Calculations on ordered In₀.₇₅Al₀.₂₅P₀.₇₅As₀.₂₅ [Pmm2] with HSE yield a calculated direct band gap of 1.609 eV.
With GGA-PBEsol, we obtain for NiAuCuIn [P42/mmc] an average DOS within approximately ±0.4 eV of the Fermi level of 0.426 states/eV per atom and a total-energy difference E − E(ordered F4̄3m) of -3.731 meV per atom.
With GGA-PBEsol, we obtain for Sn₃Hg₃Se₂Te₄ [C2/m] (C2/m atomic arrangement with 33% mixed pairs) a calculated energy band gap of 0.00 eV.
Calculations on the Y-Pt-In compound Y₂Pt₄In₃ [P3̄m1] with HSE yield a calculated energy band gap of 0.00 eV.
With r²SCAN, we obtain for Ni₄Te₃SO₄ [I4mm] (spins antiparallel between neighbouring (110) planes) a calculated energy band gap of 0.00 eV.
Calculations on BaTa₃O₈ (barium tantalum oxide) [P2₁/m] with GGA-PBEsol yield a heat of formation of -2.82 eV/atom.
Calculations on the Mg-Ta-Pd compound MgTaPd₆ [P4/mmm] with HSE (remark: without LO-TO splitting) yield a highest Γ-point phonon frequency of 240 cm⁻¹.
Calculations on In₄GeSb₂Se [I4̄2m] with PET-MAD-S 1.6 (machine-learned potential) yield a second-order elastic constant C44 of 25.91 GPa, a VRH Poisson's ratio of 0.317, a polycrystalline P-wave velocity of 3.586 km/s, an isotropic aggregate V_S of 1.857 km/s and a θ_D^el of 194.6 K.
Calculations on the Ti-Fe-Ir compound TiFe₄Ir [F4̄3m] with rVV10 yield an average DOS within approximately ±0.2 eV of the Fermi level of 1.225 states/eV per atom, a spin polarisation of the electronic states near the Fermi level of -22.95 %, a G_VRH of 98.37 GPa, an isotropic Young's modulus in the Voigt–Reuss–Hill (VRH) scheme of 252.5 GPa, a second-order elastic constant C11 of 291.9 GPa and a second-order elastic constant C12 of 145.4 GPa.
With r²SCAN, we obtain for TaHf₇N₄ (tantalum hafnium nitride) [P3m1] an average volume per atom of 15.2 A^3/atom.
With r2SCAN+SOC, we obtain for the Y-Pd-Al compound YPd₅Al₄ [P4/mmm] (uniaxial strain ∥ [100]: +0.75%) (remark: doubtful) an average DOS within approximately ±0.2 eV of the Fermi level of 0.368 states/eV per atom.
Calculations on Cs₂NbBr₄I₂ [I4/mmm] with SOGGA yield an average volume per atom of 35.5 A^3/atom.
With r2SCAN+rVV10, we obtain for NbWSe₅ (niobium tungsten selenide) [P2₁/m] a heat of formation of -0.65 eV/atom.
Calculations on PbZnS₂O₈ [P3̄] with HSE yield a calculated direct band gap of 6.405 eV and a direction-averaged hole mass m_h (harmonic mean) of 2.086 m₀.
Calculations on SC16 gallium monoarsenide (uniaxial strain ∥ [111]: -4.5%) with CAM-B3LYP yield a strain energy per atom of 20.81 meV per atom and a uniaxial stress σ (positive in tension) of -6.952 GPa.
With HSE, we obtain for Rb₄BeAsP [Cm] an average volume per atom of 37.6 A^3/atom.